Ni3Sb in Pm-3m
functional: r²SCAN
lowest zone-center optical phonon frequency (negative if imaginary): 149.5 1/cm

CuNb2CS2 in P3m1, (11-20) plane strained biaxially by -1.5%, remaining dimensions unchanged
functional: PET-OMat-S (machine-learned potential)
lowest zone-center optical phonon frequency (negative if imaginary): 87.39 1/cm

cubic Laves phase Cr2Ta, +1% uniaxial deformation along [111]
functional: r²SCAN
lowest zone-center optical phonon frequency (negative if imaginary): 151.4 1/cm

RhLiRbCsBr6 in P3m1
functional: r²SCAN
lowest zone-center optical phonon frequency (negative if imaginary): 36.67 1/cm
average high-frequency dielectric constant: 3.436
directionally averaged long-wavelength refractive index: 1.854

Ba4As2HBr in R-3m, (0001) plane strained biaxially by -1.5%
functional: r²SCAN
lowest zone-center optical phonon frequency (negative if imaginary): 30.14 1/cm
average high-frequency dielectric constant: 5.822
directionally averaged long-wavelength refractive index: 2.413

Ni6BSn2 in Fm-3m
functional: HSE06
lowest zone-center optical phonon frequency (negative if imaginary): 97.80 1/cm

Ga2Rb2SiGe in P-6m2, (0001) plane strained biaxially by +1%
functional: PBEsol
lowest zone-center optical phonon frequency (negative if imaginary): 42.73 1/cm

Hf4PtPd in P4/mmm, -1.2% uniaxial strain along [001]
functional: PET-OMAD-S (machine-learned potential)
lowest zone-center optical phonon frequency (negative if imaginary): 61.94 1/cm

ZnHg3SeTe3 in Pmm2, (001) plane strained biaxially by +2.4%
functional: r²SCAN
lowest zone-center optical phonon frequency (negative if imaginary): 19.64 1/cm

Bi2CaO6 in P-31m, (0001) plane strained biaxially by +1%, remaining dimensions unchanged
functional: r²SCAN
lowest zone-center optical phonon frequency (negative if imaginary): 76.27 1/cm

YCu4Zn2 in I4/mmm, +1.5% biaxial strain in the (001) plane
functional: HSE06
lowest zone-center optical phonon frequency (negative if imaginary): 92.23 1/cm

LiBSe2 in I-42d
functional: MACE-MPA-0 (machine-learned potential)
lowest zone-center optical phonon frequency (negative if imaginary): 89.36 1/cm

RuN2 in Pnnm
functional: SevenNet-l3i5 (machine-learned potential)
lowest zone-center optical phonon frequency (negative if imaginary): 105.9 1/cm

GaAlMn6N2 in Fm-3m
functional: PBEsol
lowest zone-center optical phonon frequency (negative if imaginary): 133.1 1/cm

Rh4TiZn3 in P4/mmm
functional: PBEsol
lowest zone-center optical phonon frequency (negative if imaginary): 95.45 1/cm

Sn2CdPb3Te6 in Amm2
functional: MACE-MPA-0 (machine-learned potential)
lowest zone-center optical phonon frequency (negative if imaginary): -37.90 1/cm

MoN in P63/mmc, +2.4% biaxial strain in the (10-10) plane, other dimensions held
functional: PBEsol
lowest zone-center optical phonon frequency (negative if imaginary): 96.47 1/cm

WC-type ZrS, (10-10) plane strained biaxially by +2%, remaining dimensions unchanged
functional: LDA
lowest zone-center optical phonon frequency (negative if imaginary): 288.3 1/cm

Cd5HgS2Te4 in P3m1
functional: PET-MAD-S 1.6 (machine-learned potential)
lowest zone-center optical phonon frequency (negative if imaginary): 15.20 1/cm
lattice thermal conductivity at room temperature, averaged over x, y and z: 1.267 W/(m K)
300 K lattice thermal conductivity (LTC) transverse to the c axis: 1.327 W/(m K)
lattice contribution to the c-axis thermal conductivity at room temperature: 1.147 W/(m K)
isotropic average of the lattice thermal conductivity tensor at room temperature in the absence of isotopic disorder: 1.276 W/(m K)

AlSb, (001) plane strained biaxially by -2.4%
functional: HSE06
lowest zone-center optical phonon frequency (negative if imaginary): 327.4 1/cm

CdSr5O6 in C2/m
functional: PBEsol
lowest zone-center optical phonon frequency (negative if imaginary): 75.91 1/cm
average high-frequency dielectric constant: 4.232
directionally averaged long-wavelength refractive index: 2.057

ordered PbSi0.25Ge0.75 in P3m1, (10-10) plane strained biaxially by -0.75%
functional: r²SCAN
lowest zone-center optical phonon frequency (negative if imaginary): 24.00 1/cm

La3ZnIn2 in P4/mmm
functional: r²SCAN
lowest zone-center optical phonon frequency (negative if imaginary): 59.57 1/cm

3R-GaSe
functional: LDA
lowest zone-center optical phonon frequency (negative if imaginary): 56.28 1/cm